DFT results

ZnO, tin–gallium complex (Sn_Zn–Ga_Zn), charge +1, atom: Sn with 4 O at 2.12 to 2.47 Å, part of the defect by r²SCAN -> Bader charge of Sn (ground state) 1.53 e
Mn–Fe pair (neutral atoms, isolated), lowest state found, classical two-body scattering using the repulsive portion of V(R), COM collision energy by scalar-relativistic r²SCAN (remark: not checked against measurements) -> momentum-transfer cross section (at 100 eV) 2.85 Å², momentum-transfer cross section (at 300 eV) 1.81 Å², momentum-transfer cross section (at 1000 eV) 1.00 Å², momentum-transfer cross section (at 3000 eV) 0.531 Å²
bare Ru(0001), surface Ru atom (bonded to 9 Ru, and to B and Cl of the adsorbate; 0.1 Å above the adsorbate-free surface's top heavy atom; one of 3 alike) beside intact adsorbed BCl3, coverage 0.99 per nm² by r²SCAN ΔSCF on r²SCAN+rVV10 geometries (remark: its lab check passed, but had no case like this; at best metastable, as a reacted form is lower) -> core-level Ru 3d5/2 binding energy (from the Fermi level, calibrated to one measured line) 279.75 eV, core-level Ru 3d5/2 binding-energy shift (relative to the substrate's own line) -0.25 eV, initial-state part of the Ru 3d5/2 shift (relative to the substrate's own line) -0.21 eV, final-state (screening) part of the Ru 3d5/2 shift (relative to the substrate's own line) -0.04 eV
R-type MoSe2 homobilayer midway between the AbA BcB and AbA CaC registries, compressive normal stress of 4 GPa across the layers, letters run bottom to top, capital letters denote anions by LDA (remark: not checked against measurements) -> energy (enthalpy) relative to AbA BcB stacking 49.71 meV per unit cell, interlayer spacing between the facing atomic planes 2.850 Å
amorphous Si3N4 film surface with NH2 and NH site densities of 4.3 and 4.3 nm⁻², respectively, tricarbonyl(cycloheptatriene)molybdenum adsorbed on a full inhibitor layer of acetic acid (bound by AcOH + NH2* → C2H3O2* + NH3; 4.3 per nm²), lateral cell area 1.16 nm², under 10 Pa of gas by transition-state theory on optB88-vdW//r²SCAN+rVV10 (remark: not checked against measurements; one patch of a glass that a learned potential made; the slab has a lower form; with estimated vibrations) -> log10 of the equilibrium fractional coverage by the intact molecule, ignoring reactions (250 °C) -4.6
monoclinic HfO2 (P21/c), interstitial H, net spin 1 μB at charge 0 and 0 μB at charge -1 by DD-r²SCAN (remark: one charge is never the lowest (negative U); such values missed their lab check) -> vertical emission energy if radiative (electron capture at charge 0) 1.31 eV, vertical photoionization energy (electron release from charge -1) 5.15 eV
α-cristobalite SiO2(101) with 2.4 OSiMe3 and 2.4 OH per nm², surface C atom (bonded to 3 H, and to O of the adsorbate; 1.5 Å below the adsorbate-free surface's top heavy atom) beside reacted atomic O (turned into CH3O (with CH3 from the slab, on Si)), coverage 0.61 per nm² by r²SCAN on r²SCAN+rVV10 geometries (remark: one of several forms of this termination; other products may be lower) -> Bader charge of C (ground state) 0.48 e, Bader charge of C (with the core hole, counting its charge) -0.59 e
cubic SrTiO3 (Pm-3m), magnesium replacing strontium (Mg_Sr) by DD-RSH-CAM (remark: the carriers may be the host's own; a charge may not be stable) -> transition level above valence band (+2/0) 1.27 eV, transition level below conduction band (+2/0) 2.99 eV
wurtzite ZnO with 16.7% Mg on the cation sublattice, relaxed lattice parameters and positions (zero stress), one Zn40Mg8O48 SQS, no configurational averaging by LDA (remark: not checked against measurements) -> lattice constant a 3.195 Å, lattice constant c 5.138 Å
Al(CH3CH(CH2)CH3)2(N(CH3)2) adsorbed on Al-terminated γ-TiAl(110) by optB88-vdW//rev-vdW-DF2 (remark: the same calculation in rev-vdW-DF2 missed its lab check) -> adsorption energy (negative if bound) -1.96 eV, formation energy (against Al(s), CH4(g), NH3(g) and H2(g)) 4.50 eV
surface reaction Ti(NH3)Br2_ads → Ti(NH2)Br2_ads + H_ads on TiN(100), N/Ti termination by harmonic transition-state theory on r²SCAN+rVV10//rev-vdW-DF2 (remark: the same calculation in rev-vdW-DF2 missed its lab check on barriers) -> log10 of the forward rate constant in s⁻¹ (200 °C) 7.3, log10 of the forward rate constant in s⁻¹ (300 °C) 8.1, log10 of the forward rate constant in s⁻¹ (400 °C) 8.7, log10 of the backward rate constant in s⁻¹ (300 °C, per site at unit coverages) 2.5
In-Ga-Zn oxide (amorphous, 2:1:2 metal atomic ratio), Zn atom (neighbours O at 1.93, 2.01 and 2.03 Å; H at 1.67 Å; nearest metal Zn at 2.74 Å; 1.67 Å from the defect) at an O vacancy holding one H (charge +1; as H on metal; the missing O was bonded to 1 In, 1 Ga and 2 Zn; nearest metals Zn at 2.0 Å, Zn at 2.0 Å, Ga at 2.2 Å, In at 2.9 Å and Zn at 3.1 Å) by HSE06 on r²SCAN geometries (remark: such values missed their lab check; a learned potential made the glass; includes a lasting rearrangement of the glass) -> quadrupole coupling C_Q of ⁶⁷Zn 23.5 MHz, field-gradient asymmetry η 0.33
layered hexagonal AlN alloyed with In (16.7% of the cation sublattice), flat layers imposed, relaxed lattice parameters and positions (zero stress), one Al40In8N48 SQS, no configurational averaging by HSE06 on r²SCAN+rVV10 geometries (remark: not checked against measurements) -> energy relative to the wurtzite phase 312.6 meV per formula unit
Mn substituting for Sc at the Σ5 (310)[001] symmetric tilt grain boundary in L12 Al3Sc, one solute atom per 1.06 nm² by r²SCAN (remark: not checked against measurements) -> Rice-Wang change in the work of separation per solute atom (negative if embrittling) (solute left where the cleavage finds it) 0.18 eV, change in the work of separation per area (solute left where the cleavage finds it) 0.03 J/m², free-surface segregation energy from a substitutional site in bulk Al3Sc (negative if bound) (solute left where the cleavage finds it) -0.21 eV
HfF4(100) with one added HfF4 unit, reaction Hf* + 4 F* + 2 Al(CH3)3(g) → HfF2(CH3)2(g) + 2 AlF(CH3)2(g) at the added Hf atom (originally bonded to 6 F), A = 1.52 nm² per surface cell by r²SCAN+rVV10 (remark: this method missed its lab check on which materials etch) -> overall reaction energy per atom removed 2.48 eV
W(NtBu)2(NMe2)2 adsorbed on Si(100)-(2×1), with one OH and one H on each dimer, and every OH on the same side of the row, coverage 0.42 × 10¹⁴ cm⁻², molecular state by HSE06-D3//r²SCAN+rVV10 (remark: not checked against measurements) -> adsorption energy (negative if bound) -0.98 eV